Simulation summary

Formula & Symmetry & Method & Step in the vacuum level across a free layer [eV] \\
\hline
2H-tungsten disulphide & P6$_{3}$/mmc & r²SCAN+D4 & 0.00 \\